Calculated properties

## Zn4Se3S in I-42m
r2SCAN+rVV10 results
ρ_calc: 5.09 g cm⁻³
energy relative to competing phases: 5 meV atom⁻¹
cohesive energy per atom: 3.10 eV per atom